At the RPBE//rev-vdW-DF2 level, the reaction TiO(CH3CH(CH3)O)2* → Ti(CH3CH(CH3)O)2* + O* on N/Ti-terminated TiN(100) shows a transition-state energy relative to the adsorbed reactant of 2.20 eV. At the RPBE//rev-vdW-DF2 level, H2O* → OH* + H* on Ru(10-15) precovered with 5.9 C2H5/nm² (slab cell with a surface area of 1.35 nm²) (remark: the layer rearranges into a lower form than its reference; the layer has a lower arrangement that the search missed; the search may have missed a lower arrangement of the layer) shows a transition-state energy relative to the separately adsorbed products of 1.43 eV. At the binary-encounter-Bethe (BEB) theory on G0W0 levels//ωB97X-D3(BJ) level, gaseous Si(OSiH3) (name: (siloxo)silicon) (remark: not checked against measurements) shows a total ionization cross section at an incident electron energy of 8 eV of 0.271 Å², a total ionization cross section at an incident electron energy of 10 eV of 0.730 Å², a total ionization cross section at an incident electron energy of 12 eV of 1.15 Å², a total ionization cross section at an incident electron energy of 15 eV of 2.38 Å², a total ionization cross section at an incident electron energy of 20 eV of 4.60 Å² and a total ionization cross section at an incident electron energy of 30 eV of 7.47 Å². According to r2SCAN+rVV10, a shorted capacitor of wurtzite Al0.67Sc0.33N (0001) between Mo(110) electrodes (8 cation planes thick, ordered alloy with zigzag chains of the rarer cation, bcc Mo strained to fit the film, abrupt single-domain model, polarized from bottom to top, with one N vacancy in the outermost layer at the top interface, one per 83 Å², neutral cell, planes counted from the interface that the polarization points away from) (remark: not checked against measurements) has a g(EF) for cation layer 7 of 0.017 per eV per cation and a g(EF) for cation layer 8 of 0.077 per eV per cation. At the r²SCAN level, a Ga atom (bonded to 4 O; 3.58 Å from the defect) at an O vacancy (charge 0; the missing O was bonded to 1 Ga and 3 Zn; nearest metals Ga at 1.6 Å, Zn at 1.7 Å, Zn at 1.9 Å, Zn at 2.4 Å and Zn at 3.4 Å) in amorphous In-Ga-Zn oxide (In:Ga:Zn = 2:1:3) (remark: not checked against measurements; a learned potential made the glass; with the core hole its sign may differ) shows an initial-state Ga 1s binding energy relative to the average for gallium in the defect-free film of -0.27 eV and a ΔEB(Ga 1s, initial state) with respect to the same site in the defect-free cell of -0.07 eV. According to r2SCAN+rVV10, the band of the Ge-H stretch of GeH bonded to three Si (one mode per cell) at the reacting site after the step O-H* + HfCl4 → O-HfCl3* + HCl on Si0.5Ge0.5(100), dimers OH-terminated on Si and H-terminated on Ge, alternating sides along the row (1.2 nm² per periodic cell) (remark: one random arrangement of the alloy; the product may have lower forms) has an ω_harm of 2081 1/cm, a Morse estimate of the anharmonic vibrational wave number of 2001 1/cm and a vibrational wavenumber in the harmonic approximation with hydrogen exchanged for deuterium of 1482 1/cm. At the r2SCAN+rVV10 level, InMe3 adsorbed on bare amorphous HfO2 (molecular adsorption, coverage 0.84 nm⁻²) (remark: not checked against measurements; one small patch, and a learned potential made the glass; at best metastable, as a reacted form is lower in r2SCAN+rVV10) shows an adsorbate binding energy Eb (more negative = stronger binding) of -1.87 eV. At the rev-vdW-DF2 level, the reaction Ni(iPr-dad)2(g) + 6 N2H4(g) → Ni(s) + 16 HCN(g) + 20 H2(g) (iPr-dad: 1,4-diisopropyl-1,4-diazabutadiene) (remark: this method missed its lab check, putting depositions too far uphill) shows a reaction energy (electronic) of 24.24 eV, a reaction free energy at 200 °C with each gas at 1 bar of -0.90 eV, a reaction free energy at 300 °C with each gas at 1 bar of -5.00 eV and a reaction free energy at 400 °C with each gas at 1 bar of -9.14 eV. According to HSE06 on r2SCAN geometries, substitutionally Al-doped Zn2SnO4 (P4122) (12.5% of Zn sites, 3.1×10²¹ cm⁻³) (dopants: neutral and periodic, site neighbors: 6 O, lattice: undoped r2SCAN, SOC: off) (remark: not checked against measurements) has a Fermi energy referenced to the CBM (RBA, dopant-free host, same electron density) of 1.938 eV and a rigid-band density of states at the Fermi level of the undoped host at the same electron concentration of 3.4e+21 per eV per cm³. At the PBEsol on r2SCAN geometries level, Ga impurity in RhSi [No. 62] (rich limits from the elemental reference phases or the onset of spontaneous vacancy formation, neglecting secondary compound phases) (remark: not checked against measurements) shows an activation energy for interstitial diffusion at equilibrium under Rh-rich conditions, referenced to the most stable site of 4.10 eV and an activation energy for interstitial diffusion at equilibrium under Si-rich conditions, referenced to the most stable site of 2.45 eV. According to r²SCAN, an O atom (bonded to 2 Ga and 1 Zn; 2.98 Å from the defect) at an O vacancy with one H 2.8 Å away (charge -1; as H on metal; the missing O was bonded to 2 Ga and 2 Zn; the metals nearest to the vacant site are Ga at 1.5 Å, Ga at 1.6 Å, Zn at 2.5 Å, Zn at 2.8 Å and Ga at 3.6 Å) in amorphous InGaZnO4 of low density (5.24 g/cm³) (remark: such values missed their lab check; a learned potential made the glass; metals trap two of the electrons, and in HSE06 such forms are almost never as stable as charge +1) has a NQCC C_Q for ¹⁷O of 5.35 MHz and an EFG asymmetry parameter η of 0.57. According to HSE06 on r2SCAN geometries, a Ga atom (bonded to 4 O at 1.84 to 1.90 Å) (the higher in coupling of 2 such) in amorphous multicomponent oxide with In, Ga and Zn cations in a mole ratio of 2:3:1 (defect-free, melt-quenched sample 6) (remark: such values missed their lab check; a learned potential made the glass) has a ⁷¹Ga quadrupolar coupling constant C_Q of 14.3 MHz.